compound & symmetry & functional & remark & E$_{form}$ [eV atom⁻¹] \\
\hline
CaLaYAg & P4mm & DFT (LDA) & - & -0.1 \\
ZnSc$_{2}$In & Pmmm, orthorhombic & DFT (PBEsol) & - & -0.5 \\
Ti$_{2}$HfSn & Cmcm, orthorhombic & DFT (PBEsol) & - & -0.4 \\
NaLiAu$_{2}$F$_{8}$ & C2/m, monoclinic & DFT (PBEsol) & - & -1.7 \\
strontium metatantalate & P$\bar{3}$1m, trigonal & MS2 & - & -3.0 \\
Cs$_{4}$Na$_{4}$Po$_{3}$Te & I4mm, tetragonal & DFT (r2SCAN) & - & -1.1 \\
AlGeTe$_{3}$ & C2/m, monoclinic & rVV10 & - & -0.2 \\
CoNi$_{2}$Al$_{3}$ & P4/mmm, tetragonal & DFT (PBEsol) & - & -0.7 \\
Mg$_{4}$Zn$_{2}$Te$_{3}$S$_{3}$ & P1, triclinic & DFT (r2SCAN) & - & -1.1 \\
InAlPSb & Pmm2, orthorhombic & revTPSS & doubtful: it includes the strain energy of another functional's geometry & -0.2 \\
CsRbCaBrI$_{3}$ & Imm2, orthorhombic & DFT (r2SCAN) & - & -2.0 \\
Pb$_{3}$SrTa$_{2}$O$_{9}$ & P6$_{3}$/m, hexagonal & DFT (PBEsol) & - & -2.2 \\